Relaxed structures from a DFT study of Te on C's site at the intrinsic stacking fault on (111) in C (Fd-3m)

They can include metastable forms, forms that only their symmetry keeps from distorting, and reference structures, such as a clean host or a free molecule. Many lattices were held, and may come from another functional. Learned potentials proposed many of the starting structures, and made any amorphous part.

A periodic cell with the fault and a point defect at one site (263 C and 1 Te atoms), relaxed in r2SCAN:
264
Lattice="7.5537 -4.3611 0 0 8.7223 0 0 0 22.6721" pbc="T T T"
Te 7.361 4.283 0.085
C 3.784 -2.176 1.517
C 6.301 -2.188 1.521
C 2.543 0.007 1.548
C 5.05 0.002 1.521
C 1.284 2.185 1.548
C 3.801 2.189 1.523
C 6.326 2.181 1.528
C 0.013 4.353 1.519
C 2.533 4.361 1.521
C 5.064 4.379 1.518
C 1.27 6.532 1.532
C 5.049 -2.902 2.038
C 3.798 -0.725 2.045
C 6.311 -0.731 2.036
C 0.103 0.032 2
C 5.057 1.458 2.041
C 1.278 3.638 2.045
C 3.799 3.639 2.039
C 0.019 5.808 2.043
C 2.534 5.815 2.04
C 2.544 1.46 2.052
C 1.33 -0.734 2.166
C 0.043 1.49 2.166
C 6.315 3.635 2.157
C 5.056 -2.905 3.594
C 3.804 -0.728 3.6
C 6.315 -0.723 3.594
C 2.544 1.458 3.604
C 5.056 1.457 3.594
C 1.28 3.642 3.599
C 3.8 3.636 3.593
C 0.022 5.814 3.597
C 2.542 5.814 3.597
C 1.326 -0.751 3.67
C 0.024 1.499 3.666
C 6.3 3.624 3.671
C 6.311 -3.625 4.14
C 2.564 -1.466 4.149
C 5.06 -1.452 4.107
C 1.295 0.734 4.149
C 3.801 0.728 4.11
C 6.314 0.729 4.106
C 0.021 2.934 4.145
C 2.54 2.912 4.109
C 5.046 2.903 4.136
C 1.282 5.091 4.109
C 3.799 5.088 4.106
C 0.028 7.259 4.144
C 6.311 -3.627 5.665
C 2.553 -1.461 5.673
C 5.057 -1.452 5.652
C 1.288 0.733 5.672
C 3.798 0.727 5.653
C 6.313 0.729 5.651
C 0.02 2.925 5.67
C 2.537 2.911 5.652
C 5.046 2.903 5.665
C 1.28 5.091 5.653
C 3.797 5.089 5.651
C 0.024 7.263 5.667
C 3.803 -2.183 6.174
C 6.313 -2.173 6.173
C 0.021 0.002 6.171
C 2.543 0 6.175
C 5.055 0.001 6.163
C 1.279 2.188 6.173
C 3.791 2.18 6.171
C 6.311 2.179 6.17
C 0.019 4.37 6.173
C 2.537 4.363 6.163
C 5.051 4.362 6.17
C 1.284 6.54 6.175
C 3.797 -2.182 7.707
C 6.309 -2.177 7.706
C 0.015 0.001 7.704
C 2.536 0 7.706
C 5.051 0.001 7.701
C 1.274 2.185 7.706
C 3.789 2.18 7.704
C 6.308 2.18 7.704
C 0.015 4.367 7.706
C 2.533 4.363 7.702
C 5.049 4.362 7.704
C 1.276 6.541 7.707
C 5.051 -2.907 8.218
C 1.274 -0.726 8.215
C 3.793 -0.727 8.216
C 6.308 -0.724 8.215
C 0.014 1.456 8.215
C 2.531 1.455 8.217
C 5.048 1.454 8.214
C 1.273 3.638 8.215
C 3.789 3.635 8.214
C 6.308 3.635 8.214
C 0.014 5.817 8.217
C 2.534 5.815 8.216
C 5.046 -2.907 9.749
C 1.268 -0.726 9.747
C 3.787 -0.726 9.748
C 6.304 -0.725 9.748
C 0.009 1.455 9.747
C 2.527 1.454 9.748
C 5.044 1.454 9.747
C 1.268 3.636 9.748
C 3.785 3.635 9.747
C 6.303 3.635 9.747
C 0.009 5.816 9.748
C 2.528 5.815 9.748
C 6.303 -3.634 10.263
C 2.526 -1.453 10.262
C 5.044 -1.453 10.263
C 1.266 0.727 10.262
C 3.784 0.727 10.263
C 6.302 0.728 10.263
C 0.008 2.909 10.262
C 2.525 2.908 10.263
C 5.043 2.908 10.262
C 1.267 5.089 10.263
C 3.785 5.088 10.263
C 0.007 7.269 10.263
C 6.297 -3.635 11.818
C 2.52 -1.454 11.818
C 5.038 -1.454 11.818
C 1.261 0.727 11.818
C 3.779 0.727 11.818
C 6.297 0.727 11.818
C 0.002 2.907 11.818
C 2.52 2.907 11.818
C 5.038 2.907 11.818
C 1.261 5.088 11.818
C 3.779 5.088 11.818
C 0.002 7.269 11.818
C 5.037 -2.908 12.338
C 1.259 -0.727 12.337
C 3.777 -0.727 12.337
C 6.296 -0.727 12.337
C 0.001 1.453 12.337
C 2.518 1.453 12.337
C 5.036 1.454 12.337
C 1.26 3.634 12.337
C 3.778 3.634 12.337
C 6.295 3.634 12.337
C 0.001 5.815 12.338
C 2.519 5.815 12.337
C 7.549 -2.909 13.892
C 3.772 -0.727 13.892
C 6.29 -0.728 13.892
C 2.513 1.453 13.893
C 5.031 1.453 13.892
C 7.549 1.453 13.893
C 1.255 3.633 13.892
C 3.772 3.633 13.892
C 6.29 3.633 13.893
C 2.513 5.814 13.892
C 5.031 5.814 13.893
C 1.253 7.995 13.891
C 5.029 -1.454 14.407
C 7.548 -1.457 14.406
C 1.252 0.725 14.408
C 3.771 0.726 14.408
C 6.289 0.725 14.408
C 2.512 2.906 14.408
C 5.03 2.906 14.407
C 7.547 2.907 14.408
C 1.253 5.086 14.407
C 3.77 5.087 14.407
C 6.289 5.086 14.408
C 2.51 7.269 14.405
C 5.023 -1.454 15.938
C 7.544 -1.459 15.935
C 1.248 0.725 15.941
C 3.766 0.726 15.94
C 6.284 0.723 15.939
C 2.508 2.905 15.941
C 5.025 2.905 15.939
C 7.542 2.905 15.941
C 1.248 5.084 15.939
C 3.764 5.087 15.939
C 6.284 5.086 15.941
C 2.504 7.269 15.934
C 6.283 -2.183 16.448
C 2.505 -0.001 16.45
C 7.542 -0.01 16.445
C 5.022 4.358 16.449
C 1.246 6.54 16.448
C 3.757 6.545 16.442
C 5.023 -0.002 16.451
C 1.248 2.178 16.45
C 3.767 2.179 16.451
C 6.282 2.177 16.45
C 2.506 4.358 16.451
C 7.542 4.359 16.454
C 6.274 -2.181 17.979
C 2.503 0 17.985
C 5.02 -0.002 17.987
C 7.539 -0.015 17.973
C 1.247 2.178 17.985
C 3.765 2.18 17.986
C 6.279 2.172 17.984
C 2.502 4.358 17.987
C 5.015 4.361 17.982
C 7.539 4.359 17.992
C 1.242 6.534 17.981
C 3.749 6.547 17.968
C 7.539 -2.906 18.497
C 3.756 -0.724 18.496
C 6.277 -0.733 18.495
C 7.538 1.427 18.474
C 2.51 1.456 18.495
C 5.021 1.45 18.502
C 1.246 3.626 18.498
C 3.761 3.632 18.501
C 6.277 3.63 18.498
C 2.496 5.814 18.493
C 4.995 5.827 18.466
C 1.246 7.992 18.499
C 7.531 -2.895 20.034
C 3.755 -0.719 20.036
C 6.271 -0.732 20.035
C 5.021 1.449 20.045
C 7.537 1.408 19.99
C 2.514 1.459 20.028
C 1.249 3.624 20.039
C 3.759 3.635 20.043
C 6.269 3.627 20.032
C 2.494 5.809 20.034
C 4.976 5.836 19.975
C 1.252 7.981 20.039
C 6.215 -3.58 20.475
C 4.999 -1.438 20.541
C 1.264 0.737 20.539
C 6.275 0.706 20.549
C 1.248 5.063 20.548
C 3.739 5.093 20.542
C 0.001 7.192 20.493
C 7.539 -1.452 20.557
C 3.764 0.729 20.562
C 2.508 2.906 20.562
C 5.02 2.904 20.557
C 2.506 7.265 20.558
C 5.99 -3.399 21.908
C 0.046 6.932 21.948
C 7.539 -1.451 22.105
C 4.986 -1.406 22.109
C 3.791 0.737 22.123
C 6.268 0.671 22.107
C 1.404 0.816 22.063
C 2.529 2.922 22.123
C 5.034 2.913 22.101
C 1.269 5.031 22.115
C 3.707 5.102 22.098
C 2.511 7.262 22.109
C 6.223 -2.104 22.589
C 2.551 0.007 22.643
C 5.016 0.005 22.632
C 7.547 -0.02 22.634
C 6.288 2.102 22.61
C 1.28 2.21 22.642
C 3.781 2.187 22.638
C 2.509 4.348 22.632
C 4.954 4.406 22.598
C 1.289 6.455 22.606
C 3.754 6.55 22.631
